DFT results

Task: estimate the HSE06 ΔSCF on r²SCAN+rVV10 geometries result for a Hf atom (in C7H11HfN; bonded to N and 5 C, and to 3 O of the surface) of the adsorbed product of the step O-H* + O-Hf(C5H5)(NMe2)2* → (O)2Hf(C5H5)(NMe2)* + HNMe2 (earlier: HfCp(NMe2)3 binds at O-H and loses NMe2 as HNMe2) on hydroxylated m-HfO2(001) at a bridging OH coverage of 7.6 nm⁻² (coverage 0.95 per nm²) (remark: not checked against measurements; the product may have lower forms; less sure for a transition metal in a compound).
Answer: Hf 4f7/2 BE shift vs. Hf bound to 3 N and 5 C in CpHf(NMe2)3 vapor 0.94 eV